Formula	System	Functional	Remark	Result
CoCl<sub>2</sub> on Co/Si-terminated CoSi(100) at an initial Co adatom coverage of 20.5 × 10¹⁴ cm⁻²	simulation cell of 1.17 nm² in the surface plane	rev-vdW-DF2	it may split as it lands	net Bader charge on the adsorbate -0.64 e; work function change on adsorption -0.02 eV; highest harmonic wavenumber of the adsorbate 293 cm-1
AlN(0001) with F at three quarters of a monolayer relative to the top Al layer	reaction Al(OCH3)2* + F* + CH3OH(g) → Al(OCH3)3* + HF(g) at a top Al atom (originally bonded to 3 N and 3 F), lateral cell area of 1.33 nm²	RPBE//r2SCAN+rVV10	not checked against measurements; a state may be metastable; the polar slab has an unscreened field	reaction energy of the ligand's uptake 0.52 eV
gaseous AsMe2(OtBu)	name: (tert-butoxy)dimethylarsine	CCSD(T)//ωB97X-D3(BJ)	not checked against measurements	vertical ionization energy 8.59 eV; adiabatic ionization energy 8.00 eV
theta-Al<sub>2</sub>O<sub>3</sub>	N<sub>O</sub> center, on O bonded to 3 Al at 1.83 Å on average, magnetization 0 μB per cell at charge +3 and 1 μB per cell at charge +2	HISS	it has rearranged away from the named sites; the same atoms are lower as another defect; a lower electronic state was found; such values missed their lab check	relaxation energy (charge +3, from the geometry of charge +2) 2.25 eV; relaxation energy (charge +2, from the geometry of charge +3) 5.70 eV
Nb at the coincidence-site interface formed by joining Mo(110) to Ti(0001)	A = 1.05 nm² per solute, coincidence lattice of 15:14 surface meshes, azimuthal rotation 0.4°, Ti strained by 1.4% and -0.6%	RPBE	not checked against measurements; an idealized interface, with no sites tried inside the Ti; the partner has distorted; may depend strongly on the coverage	segregation energy from a substitutional site in bulk Mo (negative if bound) (most stable site) 0.12 eV
amorphous In-Ga oxide (In:Ga = 3:1)	O atom (neighbours Ga at 1.98 Å (which has 4 O), In at 2.15 Å (5 O), In at 2.22 Å (5 O), In at 2.27 Å (5 O); 2.7 Å from the defect) at an O vacancy (charge 0; the missing O was bonded to 4 In; nearest metals In at 1.5 Å, In at 2.2 Å, In at 2.2 Å, In at 2.5 Å and In at 3.7 Å), 1 eV broadening, energy scale calibrated to ZnO's measured peak	LAK with a full core hole on r2SCAN geometries	not checked against measurements; a learned potential made the glass	peak cross-section of the O K-edge absorption (1st of 2 peaks) 0.80 Mb; peak cross-section of the O K-edge absorption (2nd of 2 peaks) 0.88 Mb
the reaction Al(CH3)2Cl* → Al(CH3)Cl* + CH3* on Al/Co-terminated CoAl(110) precovered with 3.3 CH2CHCH2 per nm²	0.91 nm² cell	RPBE//rev-vdW-DF2	the barrier may be too high, as the path starts above the reactants' lowest state; the saddle has no imaginary mode on a rigid slab; the reactant is unbound in this method, so this means little	activation barrier from the adsorbed reactant 0.67 eV
Be/Hf co-substituted wurtzite GaN with cation-site fractions of 4.17% Be and 4.17% Hf	fully relaxed, single Ga<sub>44</sub>Be<sub>2</sub>Hf<sub>2</sub>N<sub>48</sub> SQS	DFT-r2SCAN	not checked against measurements	lattice constant a 3.187 Å; lattice constant c 5.174 Å
rutile GeO<sub>2</sub>:Sb (P42/mnm) with Sb_Ge on 4.17% of Ge sites, 1.5×10²¹ cm⁻³	periodic array of neutral dopants, at the undoped r2SCAN lattice, site symmetry mmm	DFT-r2SCAN	not checked against measurements	mean nearest-neighbor distance of Sb 1.964 Å; shortest nearest-neighbor distance of Sb 1.962 Å; longest nearest-neighbor distance of Sb 1.967 Å; displacement of Sb from the lattice site 0.00 Å; mean nearest-neighbor distance of the replaced atom in the undoped host 1.888 Å
RhCl₃* → RhCl₂* + Cl* (MnP-type RhSi(011), b < a < c, Si-terminated, precovered with 12.6 Si nm⁻²)	supercell area of 1.58 nm²	optB88-vdW//rev-vdW-DF2	the same calculation in rev-vdW-DF2 missed its lab check on clean surfaces' barriers; the surface itself rearranges; the layer rearranges into a higher form than its reference, and a lower one may exist; the search may have missed a lower arrangement of the layer; only an estimate, as no saddle converged; the clean surface's value is doubtful	energy of the transition state less that on the clean surface, both relative to the gas -1.15 eV
gaseous NiO2	name: nickel dioxide	r2SCAN-D4//ωB97X-D3(BJ)	a ground state's spin is unsure; this method's vertical and adiabatic electronic energies are in an impossible order, so at least one is poor	adiabatic electron affinity 3.50 eV
COOH adsorbed on Rh(111) precovered with 1.9 (MeCp) per nm²	1.57 nm² cell	RPBE//rev-vdW-DF2	the same calculation in rev-vdW-DF2 missed its lab check on clean surfaces	formation energy (against H2O(g), CH4(g) and H2(g)) 2.08 eV
Hf<sub>0.5</sub>Zr<sub>0.5</sub>O<sub>2</sub> in the polar orthorhombic Pca2_1 structure with La replacing 3.12% and Gd replacing 3.12% of the cations, charge-balanced by vacancies on 1.56% of the O sites	fully relaxed, one Hf<sub>15</sub>Zr<sub>15</sub>LaGdO<sub>63</sub> SQS, uniform switching through the tetragonal P4_2/nmc structure	HSE06 on r2SCAN+rVV10 geometries	4f levels left out	calculated band gap (at the transition state) 5.13 eV
gaseous AlCl(NH3)	name: amminechloroaluminium	binary-encounter-Bethe (BEB) theory on G0W0 levels//ωB97X-D3(BJ)	not checked against measurements	total electron-impact ionization cross section at 50 eV 10.9 Å²; total electron-impact ionization cross section at 70 eV 10.9 Å²; total electron-impact ionization cross section at 100 eV 10.1 Å²; total electron-impact ionization cross section at 200 eV 7.55 Å²; total electron-impact ionization cross section at 500 eV 4.23 Å²; total electron-impact ionization cross section at 1000 eV 2.52 Å²
hydroxylated w-ZnO(0001) with a bridging OH coverage of 5.6 nm⁻²	Cl atom (in ClHOSn; bonded to Sn) of the adsorbed product of the step O-SnCl3* + H2O → O-SnCl2(OH)* + HCl (earlier: SnCl4 binds at O-H and loses Cl as HCl), θ = 0.92 nm⁻²	PBEsol ΔSCF on r2SCAN+rVV10 geometries	its lab check passed, but had no case like this; the slab has an unscreened polarization field; the slab's own field lowers the top's lines by roughly 0.2 eV against the substrate's; the product may have lower forms; less sure, as electrons probably drifted into a level that the hole pulls down	core-level Cl 2p3/2 binding energy (from the vacuum level of the adsorbate-free surface, calibrated to one measured line) 202.24 eV
free-standing (111) slab of polar orthorhombic (Pca21) Hf<sub>0.5</sub>Zr<sub>0.5</sub>O<sub>2</sub> with 10 cation layers	polar axis along c, alternating Hf and Zr planes, 1 OH⁻ adsorbed on the positive surface and 1 H⁺ on the negative surface per 45 Å² cell	r2SCAN+rVV10	not checked against measurements	mean bond length of O bound to 2 cations (at the polarization's positive face) 2.02 Å; mean Bader charge of O bound to 2 cations (at the polarization's positive face) -1.28 e; mean bond length of O bound to 3 cations (at the polarization's positive face) 2.18 Å; mean Bader charge of O bound to 3 cations (at the polarization's positive face) -1.33 e; mean bond length of O bound to 4 cations (at the polarization's positive face) 2.19 Å; mean Bader charge of O bound to 4 cations (at the polarization's positive face) -1.35 e